Calculated properties

With r²SCAN with HSE06 band edges, we obtain for nitrogen replacing oxygen (NO) in cubic In2O3 a zero-phonon line (ZPL) for hole capture at q = -1 of 2.01 eV, a relaxation energy for hole capture in charge state -1 of 0.76 eV, a ⟨ħω⟩ (h⁺ capture, initial q = -1) of 44 meV, a lower bound on the electron–phonon coupling strength (Huang–Rhys S) for hole capture at defect charge -1 of 17.1, a classical barrier for nonradiative hole capture in charge state -1 of 0.51 eV and a photoluminescence peak energy for radiative recombination of a valence-band hole with the defect in charge state -1 of 1.25 eV. With r²SCAN+rVV10 with HSE06 band edges, we obtain for fluorine replacing tellurium (FTe) in InTe in R3m (site at 0 0 0.49, multiplicity 3, Wyckoff letter a) a zero-phonon transition energy for electron capture by the q = +1 defect of 0.59 eV, a reorganisation energy λ for electron capture by a centre of charge +1 of 0.28 eV, a mean phonon energy Eph for capture of an electron by the +1 charge state of 11 meV, a lower-bound estimate of the Huang–Rhys parameter S for electron trapping in charge state +1 of 25.6, a classical CC-diagram barrier to nonradiative electron trapping by a defect of charge +1 of 0.09 eV and a PL peak position for radiative electron capture by the +1 charge state of 0.31 eV.